{"formula": "substrate-free HfO2 film 5 cation layers thick, cut parallel to the (111) plane of the non-polar Pbcn crystal", "case": "planes indexed in a 4.9 × 5.7 × 5.2 Å lattice, strained by -3% along both in-plane axes, bare surfaces", "xc": "one-shot HSE06 on r²SCAN+rVV10 orbitals and geometries", "remark": "not checked against measurements; it may have no barrier to the lower form; only metastable", "γ_surf (mean of both faces, relative to the equally strained crystal) [J/m²]": 1.36, "ΔE vs. unstrained bulk m-phase (P21/c) [meV per cation]": 528.9}
{"formula": "substrate-free Hf0.5Zr0.5O2 film 5 cation layers thick, cut parallel to the (111) plane of the non-polar Pbcn crystal", "case": "indexing basis (a, b, c) = (4.9, 5.7, 5.2) Å, interleaved Hf and Zr planes, ε∥ = +1.5% (biaxial), both faces bare", "xc": "LDA on r²SCAN+rVV10 geometries", "remark": "not checked against measurements; it may have no barrier to the lower form; only metastable", "γ_surf (mean of both faces, relative to the equally strained crystal) [J/m²]": 1.49, "ΔE vs. unstrained bulk m-phase (P21/c) [meV per cation]": 690.1, "magnitude of the vacuum potential step across the slab [eV]": 0.10}
{"formula": "freestanding (100)-oriented cubic fluorite CeO2 (Fm-3m) film 6 cation layers thick", "case": "HF uptake: 3 per 29 Å² per face", "xc": "PBEsol on r²SCAN+rVV10 geometries", "remark": "not checked against measurements", "γ_surf (mean of both faces, relative to the crystal and free HF at 0 K) [J/m²]": -1.09, "energy relative to bulk fluorite (cubic, Fm-3m) and molecular HF at 0 K [meV per cation]": -332.8, "total-energy change on adsorption per HF added to the pristine slab (negative if stabilizing) [eV]": -1.670}
{"formula": "Pca2_1 ZrO2 (010) slab in vacuum (4 cation layers)", "case": "polar axis ∥ c, adsorbate-free", "xc": "HSE06 on r²SCAN+rVV10 geometries", "remark": "not checked against measurements; it may have no barrier to the lower form; only metastable", "γ_surf (mean of both faces) [J/m²]": 1.73, "relative energy ΔE referenced to monoclinic P21/c bulk [meV per cation]": 784.4, "magnitude of the vacuum potential step across the slab [eV]": 0.00}